Cu3Al2 intermetallic, (001)-oriented film, approximately 10 Å in thickness, {103}-oriented in the parent tetragonal frame, indium in place of the outermost aluminum; DFT (PBE); computed band gap: 0.00 eV